monoclinic CsZnInBr₂Cl₄ [C2] by B1WC (remark: doubtful: it includes the strain energy of another functional's geometry) => energy of mixing from CsZnInCl6 and CsZnInBr6 in the P312 structure -0.366 meV/atom